DFT results

freestanding (100)-oriented HfO<sub>2</sub> thin film 6 cation layers thick, cut from the ferroelectric orthorhombic Pca2_1 phase, c-axis polarization, 3 H<sub>2</sub>O added to each side of the slab, in-plane cell area 25 Å² by r²SCAN+rVV10 (remark: not checked against measurements; some molecules are loosely bound and turn easily; sensitive to the arrangement of H) -> mean cation Bader charge in cation layer 1 (counted from the face with the higher vacuum level) 2.68 e, mean cation Bader charge in cation layer 2 (counted from the face with the higher vacuum level) 2.66 e, mean cation Bader charge in cation layer 3 (counted from the face with the higher vacuum level) 2.66 e, mean cation Bader charge in cation layer 4 (counted from the face with the higher vacuum level) 2.66 e, mean cation Bader charge in cation layer 5 (counted from the face with the higher vacuum level) 2.66 e, mean cation Bader charge in cation layer 6 (counted from the face with the higher vacuum level) 2.68 e